DFT results

CO adsorbed on Ni/Si-terminated NiSi(111); rev-vdW-DF2; d<sub>min</sub>(C–Si), adsorbate C to surface Si 2.04 Å; C–O bond length in the adsorbate 1.18 Å
Co(cyclo[C(CHCH3)CHCHCHCH])(EtCp) adsorbed on Si-terminated CoSi2(111) precovered with 16.1 Si per nm², cell cross-section 1.49 nm^2; rev-vdW-DF2; d<sub>min</sub>(C–Si), adsorbate C to surface Si 1.97 Å; d<sub>max</sub>(C-C) within the adsorbate 1.53 Å; length of the longest Co-C bond within the adsorbed species 2.09 Å
CH2 adsorbed on Si-terminated C49-TiSi2(021) (axes a < c < b); rev-vdW-DF2; d<sub>min</sub>(C–Si), adsorbate C to surface Si 1.84 Å; d<sub>min</sub>(C–Ti), adsorbate C to surface Ti 2.22 Å; C–H bond length in the adsorbate 1.10 Å